DFT results

Crystal	Space group	System	Theory	Result
monoclinic CaTlAlN₂	Cm	lattice fixed to that of CaTlInN₂	DFT-PBEsol	mean nearest-neighbor separation 2.242 angstrom; mean bond length between the Al site and its 3 nearest neighbours 2.069 angstrom
monoclinic Pb₂YTaS₆	C2/m	lattice fixed to that of Pb₂BiTaS₆	DFT-PBE	mean nearest-neighbor separation 2.585 angstrom; mean bond length between the Y site and its 6 nearest neighbours 2.744 angstrom
hexagonal TbCuIn	P-62m	(0001) plane strained biaxially by -2.25%, remaining dimensions unchanged	DFT-PBEsol	mean nearest-neighbor separation 2.770 angstrom; minimum first-shell distance around In 2.673 angstrom; maximum distance from In to its first-shell neighbors 3.256 angstrom
orthorhombic BiSb₃SeTe₅	Imm2	(001) plane strained biaxially by +1.5%, remaining dimensions unchanged	DFT-PBEsol	mean nearest-neighbor separation 3.067 angstrom; minimum first-shell distance around Bi 3.129 angstrom; maximum distance from Bi to its first-shell neighbors 3.177 angstrom